{"formula": "intermetallic NbMnSn4", "sg": "P6222", "xc": "DFT (r2SCAN)", "⟨q_Bader⟩(Nb) [e]": 0.62, "⟨q_Bader⟩(Mn) [e]": 0.30, "⟨q_Bader⟩(Sn) [e]": -0.23}